{"compound": "Bi2 Cs1 F7", "space_group": "Fm-3m", "method": "r²SCAN+rVV10", "calculated density [g/cm³]": 6.14, "decomposition energy (negative if stable) [meV per atom]": 352, "E_coh per atom [eV per atom]": 3.62}
{"compound": "tetragonal KCrF3", "method": "r²SCAN+U+rVV10", "calculated density [g/cm³]": 3.41, "decomposition energy (negative if stable) [meV per atom]": 48}
{"compound": "Cu2 Sb2 Sr1", "space_group": "P4/nmm", "method": "PBE", "calculated density [g/cm³]": 6.63, "decomposition energy (negative if stable) [meV per atom]": -11, "E_coh per atom [eV per atom]": 3.25, "N(EF) [per eV per atom]": 0.33}
{"compound": "La1 Na1 Se4 Sr2", "space_group": "Cmmm", "method": "r²SCAN", "calculated density [g/cm³]": 4.52, "decomposition energy (negative if stable) [meV per atom]": 3, "E_coh per atom [eV per atom]": 4.54}
{"compound": "LiO3", "space_group": "Imm2", "method": "r²SCAN+rVV10", "calculated density [g/cm³]": 2.41, "decomposition energy (negative if stable) [meV per atom]": 105, "E_coh per atom [eV per atom]": 3.25}
{"compound": "As2 Fe2 Mg1", "space_group": "P2_1/m", "method": "r²SCAN", "calculated density [g/cm³]": 5.06, "decomposition energy (negative if stable) [meV per atom]": 61, "E_coh per atom [eV per atom]": 3.62}
{"compound": "LaCoAlCmO6", "space_group": "R3", "method": "r²SCAN+U", "calculated density [g/cm³]": 8.72, "decomposition energy (negative if stable) [meV per atom]": 23}
{"compound": "Hf2ON2", "space_group": "P-3m1", "method": "r²SCAN", "calculated density [g/cm³]": 11.27, "decomposition energy (negative if stable) [meV per atom]": 169, "E_coh per atom [eV per atom]": 7.37}
{"compound": "F1 S1 Y1", "space_group": "R-3m", "method": "PBE", "calculated density [g/cm³]": 3.92, "decomposition energy (negative if stable) [meV per atom]": 16, "E_coh per atom [eV per atom]": 5.79, "measured": "F1 S1 Y1 (hexagonal β, P63/mmc): density = 3.97 g/cm³ (X-ray density)"}
{"compound": "Ba4 Cu3 O9 Zr1", "space_group": "Pm-3n", "method": "r²SCAN", "calculated density [g/cm³]": 6.33, "decomposition energy (negative if stable) [meV per atom]": 16, "E_coh per atom [eV per atom]": 5.36}
{"compound": "F3 I1 Pb2", "space_group": "C2", "method": "r²SCAN", "calculated density [g/cm³]": 7.32, "E_coh per atom [eV per atom]": 3.68}
{"compound": "Ba1 Pb1 Ra1", "space_group": "Pnma", "method": "r²SCAN+rVV10", "calculated density [g/cm³]": 6.84, "decomposition energy (negative if stable) [meV per atom]": -16, "E_coh per atom [eV per atom]": 3.03}
{"compound": "Cr1 Na2 O4", "space_group": "Cmcm", "method": "r²SCAN", "calculated density [g/cm³]": 2.84, "E_coh per atom [eV per atom]": 4.49, "measured": "density = 2.72 g/cm³, cohesive energy = 2950.1 kJ/mol (enthalpy of atomisation at 298.15 K)"}
{"compound": "Mn3 N2", "space_group": "I4/mmm", "method": "PBE", "calculated density [g/cm³]": 6.55, "decomposition energy (negative if stable) [meV per atom]": 19, "E_coh per atom [eV per atom]": 4.72, "N(EF) [per eV per atom]": 0.58}
{"compound": "K4 Mn6 Na1 Sb6", "space_group": "I4/mmm", "method": "PBE", "calculated density [g/cm³]": 4.37, "decomposition energy (negative if stable) [meV per atom]": 73, "E_coh per atom [eV per atom]": 2.78, "N(EF) [per eV per atom]": 0.10}
{"compound": "Al4 F2 O5", "space_group": "Amm2", "method": "PBE", "calculated density [g/cm³]": 3.22, "E_coh per atom [eV per atom]": 5.91}
{"compound": "Al1 Li1 S4 Zn2", "space_group": "Pc", "method": "r²SCAN", "calculated density [g/cm³]": 3.10, "decomposition energy (negative if stable) [meV per atom]": 9, "E_coh per atom [eV per atom]": 3.71}
{"compound": "Cl2 I1 Re3 S3", "space_group": "P-1", "method": "PBE", "calculated density [g/cm³]": 5.10, "E_coh per atom [eV per atom]": 4.71}
{"compound": "Al1 Ge1 Zr1", "space_group": "Cmcm", "method": "r²SCAN", "calculated density [g/cm³]": 5.78, "decomposition energy (negative if stable) [meV per atom]": 78, "E_coh per atom [eV per atom]": 4.95, "N(EF) [per eV per atom]": 0.44}
{"compound": "As2 Co3 O6", "space_group": "I-43m", "method": "r²SCAN+U", "calculated density [g/cm³]": 4.19}
{"compound": "O4 Pb3", "space_group": "Pbam", "method": "r²SCAN+rVV10", "calculated density [g/cm³]": 9.85, "decomposition energy (negative if stable) [meV per atom]": 34, "E_coh per atom [eV per atom]": 4.12, "measured": "O4 Pb3 (minium, P42/mbc): density = 9100 kg/m³; O4 Pb3 (tetragonal, P42/mbc): cohesive energy = 3.3927 eV per atom (0 K)"}
{"compound": "SrPtSi", "space_group": "P213", "method": "PBE", "calculated density [g/cm³]": 7.36, "decomposition energy (negative if stable) [meV per atom]": -215, "E_coh per atom [eV per atom]": 4.89, "N(EF) [per eV per atom]": 0.19}
{"compound": "Cu1 Na1 Se3 Ti1", "space_group": "Cmcm", "method": "r²SCAN", "calculated density [g/cm³]": 4.99, "E_coh per atom [eV per atom]": 3.93, "N(EF) [per eV per atom]": 0.12}
{"compound": "Na5OsO6", "space_group": "C2/m", "method": "r²SCAN+rVV10", "calculated density [g/cm³]": 4.78, "decomposition energy (negative if stable) [meV per atom]": -124, "E_coh per atom [eV per atom]": 4.26}
{"compound": "Ge3 Ti5", "space_group": "P6_3/mcm", "method": "r²SCAN", "calculated density [g/cm³]": 5.92, "E_coh per atom [eV per atom]": 5.13, "N(EF) [per eV per atom]": 0.55}
{"compound": "Cs3PtF", "space_group": "R-3c", "method": "r²SCAN", "calculated density [g/cm³]": 5.69, "decomposition energy (negative if stable) [meV per atom]": 40, "E_coh per atom [eV per atom]": 2.91}
{"compound": "Mn1 N3 Na4", "space_group": "C2/m", "method": "r²SCAN", "calculated density [g/cm³]": 2.16, "decomposition energy (negative if stable) [meV per atom]": 36, "E_coh per atom [eV per atom]": 3.00}
{"compound": "Cs2 Cu1 O2", "space_group": "Ibam", "method": "r²SCAN+rVV10", "calculated density [g/cm³]": 5.33, "E_coh per atom [eV per atom]": 3.37}
{"compound": "F1 Mn1 O1", "space_group": "P4_12_12", "method": "r²SCAN+U", "calculated density [g/cm³]": 4.62, "decomposition energy (negative if stable) [meV per atom]": 17}
{"compound": "pyrite-type SiP2", "method": "r²SCAN", "calculated density [g/cm³]": 3.19, "decomposition energy (negative if stable) [meV per atom]": 18, "E_coh per atom [eV per atom]": 3.96, "N(EF) [per eV per atom]": 0.12}
{"compound": "Cu2 O2 Pb1", "space_group": "C2/c", "method": "r²SCAN+rVV10", "calculated density [g/cm³]": 8.31, "decomposition energy (negative if stable) [meV per atom]": 15, "E_coh per atom [eV per atom]": 4.22}
{"compound": "Lu1 Ni2 Si2", "space_group": "I4/mmm", "method": "PBE", "calculated density [g/cm³]": 7.93, "decomposition energy (negative if stable) [meV per atom]": -66, "E_coh per atom [eV per atom]": 5.38, "N(EF) [per eV per atom]": 0.63}